Calculated properties

Cu(111) (clean surface), reaction Hf(NMe2)4 → C8H23HfN4* + H* (by C-H scission; Hf(NMe2)4 = tetrakis(dimethylamido)hafnium) at a full inhibitor layer of pyrrole (bound by pyrrole → C4H4N* + ½ H2; 4.0 per nm²), less one molecule per cell,, cell footprint 1.48 nm² | r²SCAN+rVV10 (remark: not checked against measurements) | transition-state energy referenced to the reactants at infinite separation: -0.38 eV | activation barrier relative to the adsorbed state: 0.95 eV | energy change of reaction from isolated reactants to adsorbed products: -0.67 eV
a-In-Ga-O (cation ratio In:Ga = 1:1), O atom (bonded to 3 In and 1 Ga at 1.86 to 2.23 Å), pristine, quenched model 4 | r²SCAN with semicore states (remark: such values missed their lab check; a learned potential made the glass) | ¹⁷O quadrupole coupling C_Q (eQV_zz/h): 2.12 MHz
gas-phase reaction Zn(OMe)2 + H2O → Zn(OH)(OMe) + MeOH | transition-state theory on r²SCAN-D4//PBE0-D3(BJ) (remark: not checked against measurements; the saddle lies below the separated products; the reactants first form a complex; the barrier from the reactants' complex may be much higher) | log10 of the effective first-order rate constant in s⁻¹ for 100 Pa of coreactant at 200 °C: 5.7 | log10 of the effective first-order rate constant in s⁻¹ for 100 Pa of coreactant at 300 °C: 5.1 | log10 of the effective first-order rate constant in s⁻¹ for 100 Pa of coreactant at 400 °C: 4.8
SiHCl3(ads) → SiHCl2(ads) + Cl(ads) on the Rh(211) surface | harmonic transition-state theory on RPBE//rev-vdW-DF2 (remark: it probably has a faster way to split; the saddle is mainly another motion than the bond's breaking; further bonds break past the saddle; the reactant is unbound in this method, so this means little) | log10(k_1/s⁻¹), forward step, T = 200 °C: 10.5 | log10(k_1/s⁻¹), forward step, T = 300 °C: 10.9 | log10(k_1/s⁻¹), forward step, T = 400 °C: 11.2
Ta-segregated Mo(110)/wz-AlN(000-1) coincidence interface, N-terminated, lowest-energy site, one solute atom per 0.84 nm², 6:5 surface unit cell match, twist angle 19.5°, AlN strain 1.4% and -0.6% | r2SCAN (remark: an idealized interface, with no sites tried inside the AlN) | d_min(Ta-N) at the Ta solute: 2.30 Å | d_min(Ta-Mo) at the Ta solute: 2.72 Å | d_min(Ta-Al) at the Ta solute: 2.77 Å | net Bader charge of the Ta solute: 0.92 e | Hirshfeld magnetic moment on the Ta solute atom: 0.00 μB | Voronoi polyhedral volume of the Ta solute atom: 14.9 Å^3
gas-phase dissociative electron attachment e⁻ + In(allyl)Me → InMe + allyl⁻ | B2GP-PLYP-D3(BJ)//ωB97X-D3(BJ) (remark: not checked against measurements) | thermochemical threshold E_th(0 K): 0.05 eV
AlN (space group P63mc), (11-20) surface, wurtzite structure, 18.6 Å slab, relaxed in the 1×1 cell, cut between atomic planes 1.55 Å apart, with Al and N outermost on both sides | r2SCAN (remark: may be a surface state) | ionization energy from the highest occupied level: 6.07 eV
solid Co(tmeda)(hfac)2, molecular solid, P21/c, 4 f.u. per primitive cell | PBE0-D4//rev-vdW-DF2 (remark: the same calculation in rev-vdW-DF2 missed its lab check on differences between like compounds) | sublimation energy at 0 K without ZPE: 104.4 kJ mol⁻¹ | molar enthalpy of sublimation at T = 298 K, taken as the electronic sublimation energy minus 2RT: 99.4 kJ mol⁻¹ | D4 dispersion correction to the static sublimation energy: 114.9 kJ mol⁻¹
adsorbate-free W(100), one impact of a neutral 15 eV He atom, incidence along the surface normal, impact parameter 1.45 Å with respect to first-layer W and 1.35 Å with respect to W at 1.5 Å depth, surface temperature 0 K, depth counted downward from the top host atom | r²SCAN molecular dynamics (remark: one trajectory, not a mean) | kinetic energy of the substrate at t = 16.2 fs: 0.08 eV | kinetic energy of the substrate at t = 19.6 fs: 0.19 eV | kinetic energy of the substrate at t = 27.5 fs: 0.68 eV | kinetic energy of the substrate at t = 45.3 fs: 2.35 eV | kinetic energy of the substrate at t = 85.5 fs: 2.63 eV | kinetic energy of the substrate at t = 164.5 fs: 2.66 eV
gaseous WO2Cl⁻, singlet, anion of: chlorodioxotungsten | PBE0-D3(BJ)//ωB97X-D3(BJ) | ΔE(singlet → triplet) excluding zero-point energy: 0.37 eV
reaction SiH3F + H2O → HF + SiH3(OH) in aqueous solution, 1 M undissociated species in pure water, implicit solvent only | ωB97M-V/C-PCM//B3LYP-D4 (remark: checked against only a few measurements) | ΔG of reaction (25 °C): 29.6 kJ mol⁻¹
P substituting for Co at the coincidence interface of Si-terminated CoSi2(111) with Ru(0001), on the Co site 1.4 Å from the interface, 1 solute atom per 0.86 nm², 7:13 surface cell match, 5.2° rotation, Ru strained by 2% and 2% | r2SCAN (remark: not checked against measurements; an idealized interface, with no sites tried inside the Ru) | ΔE_seg from a substitutional site in bulk CoSi2 (negative = attractive): 0.42 eV
a-In-Zn-O (cation ratio In:Zn = 5:1), H atom (neighbours In at 1.87 Å (which has 4 O), In at 2.02 Å (6 O), In at 2.16 Å (5 O); nearest O at 2.28 and 2.29 Å) at interstitial H (charge -1; as H on metal; nearest metals In at 1.9 Å, In at 2.0 Å, In at 2.2 Å, In at 3.2 Å and Zn at 3.3 Å) | HSE06 on r²SCAN geometries (remark: such values missed their lab check, which had only other elements; a learned potential made the glass; usually not the lowest form at this charge) | C_Q (e²qQ/h) of ²H: 0.048 MHz | EFG asymmetry parameter η: 0.75
NH2/NH-terminated a-Si3N4 (4.3 NH2 nm⁻², 4.3 NH nm⁻²), surface N atom (bonded to 3 Si, and to C of the adsorbate; 1.4 Å below the adsorbate-free surface's top heavy atom) beside intact adsorbed butanal, at a coverage of 0.86/nm² | r²SCAN ΔSCF on r²SCAN+rVV10 geometries (remark: its lab check passed, but had no case like this; one small patch, and a learned potential made the glass; the surface is metastable, as it has a lower form; at best metastable, as a reacted form is lower) | N 1s BE (vs. E_vac of the adsorbate-free surface, one-point calibration to experiment): 402.66 eV | ΔBE(N 1s) vs. the substrate peak: 1.64 eV | N 1s initial-state shift vs. the substrate line: 1.83 eV | final-state term of ΔE_B(N 1s) relative to the substrate peak: -0.19 eV
C2H4 adsorbed on Ir(111) with a precoverage of 3.9 CO nm⁻², 1.03 nm² of surface per periodic cell | r²SCAN+rVV10//rev-vdW-DF2 (remark: the same calculation in rev-vdW-DF2 missed its lab check on clean surfaces) | adsorption energy E_ads (negative = bound): -1.44 eV | change in adsorption energy relative to the clean surface (positive = weaker binding): 0.16 eV
reaction Co(CH2CHCH2)* → Co* + CH2CHCH2* on Co/Si-terminated CoSi(100) precovered with 15.4 Si per nm², 1.17 nm² of surface per periodic cell | RPBE//rev-vdW-DF2 (remark: the surface itself rearranges; the layer rearranges into a higher form than its reference, and a lower one may exist) | E_a from the adsorbed reactant: 0.85 eV | reverse activation barrier from the separately adsorbed products: 1.61 eV | E_TS(covered) − E_TS(clean), both relative to the gas phase: -1.20 eV
elementary step Al(CH3)3I* + * → Al(CH3)3* + I* on Al3Ta(110) with Al termination | RPBE//rev-vdW-DF2 (remark: only an estimate, as no saddle converged) | E_a from the adsorbed reactant: 0.16 eV
chemically disordered fcc Cu0.5Pd0.5 | r2SCAN | average Bader atomic charge of Cu: 0.18 e | average Bader atomic charge of Pd: -0.18 e
tetragonal (P42/nmc) ZrO2 with La on 12.5% of the cation sites, Ti on 6.25% of the cation sites and compensating vacancies on 3.12% of the O sites, stress-free, one quasi-random Zr26La4Ti2O62 cell | r2SCAN (remark: the same calculation in r2SCAN+rVV10 missed its lab check; the tetragonal cell is distorted, and is tetragonal only on average) | direction-averaged clamped-strain static permittivity: 36.4 | minimum principal value of the static relative permittivity tensor at fixed strain: 30.6 | intermediate principal static κ at fixed strain: 34.9 | largest principal static relative permittivity ε^S: 43.8
monoclinic ZrO2 (space group P21/c, no. 14), Co incorporated on the Zr sublattice, M_tot = 4 μ_B at q = +1, M_tot = 5 μ_B at q = 0 | HISS (remark: the same atoms are lower as another defect; the spin is unsure; the host also self-traps holes; such barriers missed their lab check, and real ones can be far lower) | hole capture barrier E_b (classical, CCD, initial charge state q = 0): 0.01 eV | Marcus activation energy for hole capture by the defect in charge state 0: 0.03 eV
cyclo[CH2CH2CHCHCH]* decomposition to adsorbed cyclopentadiene and adsorbed atomic hydrogen on Si-terminated NiSi2(111) | harmonic transition-state theory on optB88-vdW//rev-vdW-DF2 (remark: the same calculation in rev-vdW-DF2 missed its lab check on barriers; the barrier may be too low, as DFT didn't follow the whole path) | log10(k_1/s⁻¹), forward step, T = 200 °C: 3.9 | log10(k_1/s⁻¹), forward step, T = 300 °C: 5.7 | log10(k_1/s⁻¹), forward step, T = 400 °C: 7.0 | lg(k_rev/s⁻¹) at 300 °C, site-normalised, unit coverages: 6.0
a Si dangling bond (backed by two Si and one Ge) near the interface of nitrided SiO2 on Si0.75Ge0.25(110) strained to Si, 0.7 Å into the Si0.75Ge0.25 from interface 1 | TASK (remark: one site in one model; one charge is only metastable; the same calculation in HSE06 failed its lab check on Si and SiC) | (+1/0) charge transition level above the VBM of Si0.75Ge0.25: -0.39 eV
GeClI⁺ formation from gas-phase GeCl2I (e⁻ + GeCl2I → GeClI⁺ + Cl + 2e⁻) | ωB97M-V//ωB97X-D3(BJ) (remark: not checked against measurements) | thermochemical threshold E_th(0 K): 11.50 eV
amorphous Al2O3 with 7.2 OH per 100 Å² of surface, reaction O-H* + SiMe3(OMe) → O-SiMe3* + MeOH (SiMe3(OMe) = methoxytrimethylsilane), cell footprint 1.11 nm² | ωB97M-V//r²SCAN+rVV10 (remark: not checked against measurements; one patch of a glass that a learned potential made; the slab has a lower form) | energy change of reaction from isolated reactants to adsorbed products: -0.79 eV | reaction energy including product desorption, relative to the separated reactants: 0.06 eV | energy of the separated products relative to the separated reactants, with surface annealing: -0.07 eV | desorption energy of the gaseous by-product: 0.85 eV
V_O defect in amorphous In-Ga-Zn oxide, In/Ga/Zn = 10/1/1, 25 potential electron traps sampled, Fermi level at the conduction band bottom | HISS (remark: a learned potential made the glass; not checked against measurements) | percentage of sites with q = +2 as the lowest-energy charge state: 76 % | percentage of sites with q = 0 as the lowest-energy charge state: 24 %
interstitial O in amorphous In-Zn oxide (In:Zn = 1:1), at a site where it rests at charge 0 as a peroxide ion, with O bonded to Zn at 2.12 Å, In at 2.19 Å, and O bonded to In at 2.25 Å, In at 2.34 Å, In at 2.55 Å, Fermi level at the conduction band minimum, against ½O2 | r2SCAN (remark: a learned potential made the glass; not checked against measurements, and a related check on crystals missed; one site in one model) | energy of formation for charge state 0: 0.47 eV
aqueous cleavage of the Si-O bond of SiF3-OAs(OH)2 (a cluster model of arsenic-doped oxide) by HF with H3O⁺, 3 additional explicit water molecules, 1 M preassociated etchant, associative pathway | ωB97M-V/C-PCM//B3LYP-D4 (remark: this method missed its lab check) | ΔG‡ at 25 °C (maximum rise in G from the reactants or any prior minimum): 42.5 kJ mol⁻¹ | log10(k_Eyring/s⁻¹) per bond at 25 °C with 1 mol/L pre-associated etchant: 5.3
isolated neutral Mo–Sb atom pair, lowest electronic state identified | scalar-relativistic r²SCAN | highest occupied one-electron energy level at an internuclear separation of 0.8 Å: -4.12 eV | highest occupied one-electron energy level at an internuclear separation of 0.9 Å: -4.22 eV | highest occupied one-electron energy level at an internuclear separation of 1 Å: -4.17 eV | highest occupied one-electron energy level at an internuclear separation of 1.1 Å: -4.05 eV | highest occupied one-electron energy level at an internuclear separation of 1.2 Å: -4.01 eV | highest occupied one-electron energy level at an internuclear separation of 1.3 Å: -4.00 eV
gaseous POCl, name: chlorooxophosphorus | binary-encounter-Bethe (BEB) theory on Hartree-Fock orbitals with an ωB97M-V threshold (remark: not checked against measurements) | total electron impact ionisation cross-section at 100 eV: 6.88 Å² | total electron impact ionisation cross-section at 200 eV: 5.53 Å² | total electron impact ionisation cross-section at 500 eV: 3.27 Å² | total electron impact ionisation cross-section at 1000 eV: 1.98 Å²
oxygen vacancy in amorphous In–Ga–O (In:Ga = 1:5), sample mean | HSE06 (relaxed in HSE06) + transition-state theory with r²SCAN prefactors (remark: a learned potential made the glass; not checked against measurements) | E_a(D) of the defect (q = +2, 100–400 °C): 1.54 eV
clean Al(110) surface after uptake of 1.1 O atoms/nm², simulation cell with a 0.90 nm² cross-section parallel to the surface | r²SCAN+rVV10 | pre-modification mean Bader charge of surface Al that becomes bonded to 1 added O: -0.02 e | Q_Bader (mean, after modification) of surface Al bonded to 1 added O: 0.69 e | d_bb(Al–Al), mean over intact back bonds, before modification, surface Al bonded to 1 added O: 2.801 Å | d_bb(Al–Al), mean over intact back bonds, after modification, surface Al bonded to 1 added O: 2.834 Å
organosilicate glass (SiCOH) with one methyl group to three Si (modelled as Si30C10O55H30), reaction Si-O + H2 → Si-H + H-O of one molecule with one Si-O bond, at one 1.63 Å bond picked for a low product, with the attacked Si bonded to 3 O and 1 C, and the leaving O to 2 Si at an angle of 145° to the bond, with the molecule beside it, before it reacts | r²SCAN+rVV10 (remark: the glass is a bond-switching model) | Si–O distance for the scissile bond (attacked to departing atom): 1.63 Å | separation between the Si under attack and the incoming molecule's attacking H: 3.87 Å | distance between the attacking H of the molecule and the transferred H: 0.74 Å | distance between the leaving O and the transferred H: 2.86 Å